Crystal; Symmetry; Case; Method; Remark; Result
Sn7Mo3Se6; P-6m2; -; r2SCAN+rVV10; -; "mass per unit volume 6.88 g/cc; energy relative to the most stable decomposition products 72 meV atom⁻¹; crystal binding energy relative to isolated atoms 4.01 eV/atom; density of states at the Fermi energy 0.30 per eV per atom"
Mo3CoB3; Cmcm; -; r2SCAN meta-GGA; -; heat of formation -0.48 eV/atom
MgHfSb; I4/mmm; -; isotropic Eliashberg theory in PBEsol; -; superconducting Tc within the isotropic approximation to Eliashberg theory 0.0 K
TlCaBr3; Cmcm; -; r2SCAN+rVV10; -; static dielectric constant ε0 10.5
CaAl2Se4; P4/nbm; -; r2SCAN meta-GGA; -; calculated direct band gap 3.39 eV
Cd2SbI; P4_12_12; -; r2SCAN+rVV10; -; heat of formation -0.24 eV/atom
Ra3Au; Immm; wavelength: 633, thickness: 10; r2SCAN meta-GGA; -; "CIE a* -2; CIELAB b* -2; chroma C* 3; solar absorptivity of a planar surface 40 %; visible light transmittance of a film 10 nm thick 44 %; spectral width of the hyperbolic region 0.00 eV"
Li3Pd2; R-3m; -; r2SCAN meta-GGA; -; "electrical resistivity due to phonon scattering at 300 K in the direction of highest conductivity, calculated with r²SCAN 6.56 μΩ-cm; r2SCAN electrical resistivity anisotropy ratio (max/min) 1.74; r2SCAN electron-phonon resistivity at 77 K in the Ziman approximation 1.59 μΩ-cm; r2SCAN phonon-limited TCR at 300 K 0.373 % per K; Drude relaxation time at 300 K (r2SCAN) 22.8 fs; r2SCAN plasma frequency 4.84 eV"
SrAg4Sb2; R-3m; -; r2SCAN with spin-orbit coupling; -; E_inv (r2SCAN, negative for inverted bands) -0.08 eV
Na2TeO4; Pbam; -; DFT (PBEsol); -; magnetic moment per atom 0.00 μB per atom
Mo5Si3C Nowotny phase; -; -; r2SCAN meta-GGA; -; calculated bandgap energy 0.00 eV
scheelite-type NaTcO4; I41/a; -; r2SCAN meta-GGA; without LO-TO splitting; top zone-centre optical mode 942 1/cm
K3CuAu2Bi2; C2/m; -; r2SCAN+rVV10; -; CBM effective mass 0.22 m₀
NbO2Br; Cmcm; -; r2SCAN meta-GGA; -; magnetic moment per atom 0.00 μB per atom
Ti2CCl2; P-3m1; -; r2SCAN+rVV10; -; "solar absorptivity of a planar surface 56 %; plasmonic quality factor −ε1/ε2 at 633 nm 0.00; reflectance (633 nm) 35 %"
LiI3; P-62m; -; r2SCAN+D4; -; volume per atom 39.0 Å^3/atom
Na2O2; Pa-3; -; r2SCAN, of the electrons alone, at long wavelengths; -; "birefringence 0.000; refractive index 1.511"
ordered Ba0.5Ca0.5TiO3; Pmc2_1; -; r2SCAN+rVV10; -; "mass per unit volume 5.08 g/cc; energy relative to the most stable decomposition products 33 meV atom⁻¹; crystal binding energy relative to isolated atoms 6.60 eV/atom"
CuNbBr3Cl3; R3; -; r2SCAN meta-GGA; -; magnetic moment per atom 0.00 μB per atom
BaBi2Po7; R-3m; -; r2SCAN+rVV10; -; volume per atom 38.6 Å^3/atom
BaSi2Se5; Pnma; -; r2SCAN+rVV10; -; "mass per unit volume 4.63 g/cc; energy relative to the most stable decomposition products 41 meV atom⁻¹; crystal binding energy relative to isolated atoms 4.17 eV/atom"
Na2H(OH); Pm; -; DFT (PBEsol); -; heat of formation -0.89 eV/atom
BeSnF4; C2; -; r2SCAN meta-GGA; -; volume per atom 14.6 Å^3/atom
SbSiSe3; R-3; -; r2SCAN+rVV10; -; heat of formation -0.38 eV/atom
PrPdCd2Zn2; Amm2; -; a learned potential, at 300 K with vibrations, on a structure that the potential relaxed and DFT didn't; -; mean atomic volume at T = 300 K from a machine-learned force field with lattice vibrations 19.94 Å^3/atom
ordered Sn0.5Ge0.5Te; R-3m; -; HSE06+D3; -; calculated bandgap energy 0.23 eV
orthorhombic PtSi; -; -; r2SCAN meta-GGA; -; "⟨σ_abs⟩/V over the 700–1350 nm band for a small sphere in H₂O 9.0 μm² per μm³; ⟨σ_abs⟩/V over the 400–700 nm band for a small sphere in H₂O 10.2 μm² per μm³"
ZnBe2Cl6; Ibam; -; r2SCAN+rVV10; -; static dielectric constant ε0 3.9
CsCaAuHg3; P3m1; -; DFT (PBEsol); -; intrinsic resistivity at 300 K 41.5 μΩ-cm
Mo2O6·H2O; R3; -; r2SCAN+rVV10; -; magnetic moment per atom 0.00 μB per atom
CaCoN; P4_2/mmc; -; r2SCAN meta-GGA; -; "maximum local magnetic moment 1.40 Bohr magnetons; saturation magnetisation μ_0M_s 0.00 T; energy change from FM to the most stable non-FM ordering -241 meV per magnetic atom"
Cs2LiInF6; Fm-3m; -; HSE06 hybrid DFT; -; calculated bandgap energy 7.71 eV